DFT results

We ran DFT-r2SCAN on Co12HfTiSi8 (P-6m2) and found that its volume per atom is 11.5 Å³ per atom. When As_Se (site 2 of 2) in Se2S (P21) (1 in 24) is calculated with DFT (LDA), the total magnetic moment per cell is 1 Bohr magnetons and the largest single-site spin moment (m_max) is 0.613 Bohr magnetons. We ran DFT-r2SCAN on the Sc2HfB6(10-10) surface (P6/mmm) (14.1 Å film) and found that its γ_surf is 3.15 J m-2. We ran MACE-MPA-0 (machine-learned potential) on neutral V_Sb in Rb3K2AgSb2 (R-3m) (32-atom cell, from the pure elements) and found that its formation energy is 2.28 eV. We ran DFT-r2SCAN on VIr2Al8 (Immm) and found that its lattice constant a is 3.964 angstrom, its lattice parameter b is 7.457 angstrom, its cell length c is 11.11 angstrom, its density is 6.584 g/cm³, its mean distance to the closest neighbouring atom is 2.595 angstrom and its separation of the closest pair of atoms is 2.574 angstrom. When a neutral Ti vacancy in MgTiCu4 (P4/mmm) (24-atom cell, from the pure elements) is calculated with BLYP (remark: doubtful: it includes the strain energy of another functional's geometry), the formation energy is 1.39 eV. We ran DFT-r2SCAN on Ge_N in MgCN2 (R-3m) (1 in 32) and found that its lattice constant a is 3.307 angstrom, its cell length c is 14.26 angstrom, its avg. dopant–NN distance is 1.746 angstrom and its ΔV_atom/V_atom is 3.608 %. We ran DFT-HSE06 on the (110) surface of MnFeCoPd (P4mm) (7.7 Å film) and found that its DOS near EF (about ±0.2 eV) is 0.364 states/eV per atom, its spin polarization near the Fermi level is -32.70 % and its largest single-site spin moment (m_max) is 4.244 Bohr magnetons.